Simulation summary

We ran r2SCAN on IrPdO4 in Cmmm (+2.25% biaxial strain in the (001) plane, other dimensions held) and found that its magnetic moment per atom is 0.21 μ_B/atom.

We ran PBEsol+SOC on PdPtNi8 in P4/m and found that its magnetic moment per atom is 0.58 μ_B/atom.

When FeGa2Te4 in P-42m, tetragonal (-3.6% axial strain in the [001] direction) is calculated with TM (remark: not the ground state), the magnetic moment per atom is 0.57 μ_B/atom.

Experimentally, MnAu2 (tetragonal, I4/mmm) has a saturation moment per atom of 1.16 μB (in a saturating field, field-induced ferromagnetic state, extrapolated to infinite field and 0 K, magnetization). We ran TPSS on MnAu2 in Immm and found that its magnetic moment per atom is 1.36 μ_B/atom.

When CrCu5 in Cmmm, orthorhombic is calculated with AM05 (remark: not the ground state), the magnetic moment per atom is 0.61 μ_B/atom.

We ran HSE06 on AlAs4GaInV in Pm, monoclinic (+1.6% axial strain in the [100] direction) and found that its magnetic moment per atom is 0.25 μ_B/atom.

When AlCoF6 in R-3, rhombohedral is calculated with rev-vdW-DF2, the magnetic moment per atom is 0.50 μ_B/atom.

When CoNiPt4 in P4/mmm, tetragonal (+2.25% [100] uniaxial strain, lateral dimensions fixed) is calculated with HSE06, the magnetic moment per atom is 0.75 μ_B/atom.

When MnNa2S4Sn in I-4, tetragonal (+2% equibiaxial strain in (001)) is calculated with LDA, the magnetic moment per atom is 0.00 μ_B/atom.

We ran HSE06 on Mg3NiO4 in Pm-3m, cubic and found that its magnetic moment per atom is 0.00 μ_B/atom.

We ran r2SCAN on BrCs2F5KMo in I4mm, tetragonal ((001)-plane biaxial strain: +3%, cell clamped out of plane) and found that its magnetic moment per atom is 0.30 μ_B/atom.

We ran optPBE-vdW on Hf2VW in Fm-3m, cubic and found that its magnetic moment per atom is 0.68 μ_B/atom.